With HSE06 hybrid DFT, we obtain for the (10-10) surface plane of NiCu₅ in P-3m1, trigonal (4.3 Å thick film) a density of states within about 0.2 eV of the Fermi level of 0.233 states/eV per atom, a spin polarisation near the Fermi level of -5.76 % and a largest spin moment on one atom of 0.971 μB. With r2SCAN meta-GGA, we obtain for the (111) surface plane of Mg₂Sc₆O in Fm-3m, cubic (5.2 Å thick film) a density of states within about 0.2 eV of the Fermi level of 1.622 states/eV per atom. With r2SCAN meta-GGA, we obtain for the (001) surface plane of AuCu₂ in I4₁/amd, tetragonal (11.5 Å thick film) a density of states within about 0.2 eV of the Fermi level of 0.257 states/eV per atom. Calculations on the (111) surface plane of UAl₃ (uranium trialuminide) in Pm-3m, cubic (9.7 Å thick film) with PBEsol+SOC (remark: not the ground state; doubtful) yield a density of states within about 0.2 eV of the Fermi level of 1.774 states/eV per atom, a largest spin moment on one atom of 1.762 μB and a largest orbital moment on one atom, in size of 2.266 μB. With DFT (PBEsol), we obtain for the (100) surface of Li2InSbSe4 in I-4m2 (13.9 Å film) a density of states within about 0.2 eV of the Fermi level of 0.079 states/eV per atom. With HISS, we obtain for the (110) surface plane of PdNiSb in F-43m, cubic (6.2 Å thick film) a density of states within about 0.2 eV of the Fermi level of 0.471 states/eV per atom. Calculations on the (010) surface plane of Sc₂CoSi₂ in C2/m, monoclinic (3.9 Å thick film) with DFT (PBEsol) yield a density of states within about 0.2 eV of the Fermi level of 1.012 states/eV per atom. With HSE06 hybrid DFT, we obtain for Ru₂Rh₂NiAl₅ in P4mm, tetragonal a density of states within about 0.2 eV of the Fermi level of 0.230 states/eV per atom. With HISS, we obtain for the (001) surface of Hf2Zn3 in Cmcm (8.4 Å film) a density of states within about 0.2 eV of the Fermi level of 0.742 states/eV per atom. Calculations on the (110) surface plane of Hf₂ZrCoCu₂Al₃ in Amm2, orthorhombic (7.5 Å thick film) with HSE06 hybrid DFT yield a density of states within about 0.2 eV of the Fermi level of 0.567 states/eV per atom. With WC, we obtain for a (100) slab of Rh₂Ge (thickness ≈ 11 Å) a density of states within about 0.2 eV of the Fermi level of 0.884 states/eV per atom. Calculations on the (100) surface of In4GeS3 in Pmmn (11.1 Å film) with DFT (PBEsol) yield a density of states within about 0.2 eV of the Fermi level of 0.302 states/eV per atom. Calculations on the (001) surface plane of MgGa₁₂ in Im-3, cubic (3.9 Å thick film) with r2SCAN meta-GGA (remark: doubtful) yield a density of states within about 0.2 eV of the Fermi level of 0.418 states/eV per atom. With HSE06 hybrid DFT, we obtain for a (100) slab of LaRhPdSbAs (thickness ≈ 9 Å, indices referred to the ordered cell, Ir substituted for the outermost Rh) a density of states within about 0.2 eV of the Fermi level of 0.405 states/eV per atom. Calculations on a (010) slab of TaRu (thickness ≈ 10 Å) with WC yield a density of states within about 0.2 eV of the Fermi level of 0.885 states/eV per atom. With DFT (PBEsol), we obtain for the (10-10) surface plane of NbCu₂ in P6/mmm, hexagonal (11.0 Å thick film) a density of states within about 0.2 eV of the Fermi level of 0.692 states/eV per atom. With HSE06 hybrid DFT, we obtain for the (100) surface plane of ZrRu₂Si₂ in I4/mmm, tetragonal (6.1 Å thick film) a density of states within about 0.2 eV of the Fermi level of 0.433 states/eV per atom. With r2SCAN+D3(BJ)-ATM, we obtain for the (100) surface plane of VRh₂Ga in I4/mmm, tetragonal (7.8 Å thick film) a density of states within about 0.2 eV of the Fermi level of 0.677 states/eV per atom, a spin polarisation near the Fermi level of 9.61 % and a largest spin moment on one atom of 1.943 μB. Calculations on Ba₂AuCuAs₂ in P-6m2, hexagonal with SG4 yield a density of states within about 0.2 eV of the Fermi level of 0.123 states/eV per atom. With DFT (PBEsol), we obtain for the (11-20) surface plane of Cu₃Al in P3m1, trigonal (4.0 Å thick film) a density of states within about 0.2 eV of the Fermi level of 0.487 states/eV per atom. Calculations on the (111) surface of L12 Pt3Sn in Pm-3m (11.6 Å film) with DFT-LDA yield a density of states within about 0.2 eV of the Fermi level of 0.778 states/eV per atom. Calculations on the (11-20) surface plane of LaIrSbO₆ in P312, trigonal (7.9 Å thick film) with r2SCAN meta-GGA yield a density of states within about 0.2 eV of the Fermi level of 0.196 states/eV per atom, a spin polarisation near the Fermi level of -97.47 % and a largest spin moment on one atom of 0.580 μB. With DFT-LDA, we obtain for the (311) surface plane of L12 TiPt₃ (7.1 Å thick film) a density of states within about 0.2 eV of the Fermi level of 0.703 states/eV per atom. Calculations on the (110) surface plane of Ti₂WNi in P4/mmm, tetragonal (8.8 Å thick film) with TM yield a density of states within about 0.2 eV of the Fermi level of 1.222 states/eV per atom. Calculations on the (100) surface plane of GeSiC in I-4m2, tetragonal (6.6 Å thick film) with r2SCAN+D3(BJ) yield a density of states within about 0.2 eV of the Fermi level of 0.170 states/eV per atom. With HSE06 hybrid DFT, we obtain for MgSc2Zn in P4mm a density of states within about 0.2 eV of the Fermi level of 0.607 states/eV per atom and a mean Fermi velocity of 4.615 10⁵ m/s. With DFT-LDA, we obtain for a (001) slab of HfTaSi (thickness ≈ 7 Å, indices referred to the ordered cell, Ti substituted for the outermost Hf) a density of states within about 0.2 eV of the Fermi level of 0.695 states/eV per atom. With r2SCAN meta-GGA, we obtain for the (100) surface of YPt5Al2 in I4/mmm (8.1 Å film) a density of states within about 0.2 eV of the Fermi level of 0.402 states/eV per atom. With r2SCAN meta-GGA, we obtain for the (110) surface of TiPt2Cu in P4/mmm (6.8 Å film) a density of states within about 0.2 eV of the Fermi level of 0.391 states/eV per atom. With WC, we obtain for the (100) surface plane of SrMg₂Rh₂ in P4/mbm, tetragonal (11.6 Å thick film) a density of states within about 0.2 eV of the Fermi level of 0.622 states/eV per atom. Calculations on the (110) surface plane of ScAg₂Zn in P4mm, tetragonal (9.4 Å thick film) with r2SCAN+D3(BJ) yield a density of states within about 0.2 eV of the Fermi level of 0.616 states/eV per atom. Calculations on the (100) surface plane of ScGeTe in P4/nmm, tetragonal (13.4 Å thick film) with AM05 yield a density of states within about 0.2 eV of the Fermi level of 0.552 states/eV per atom.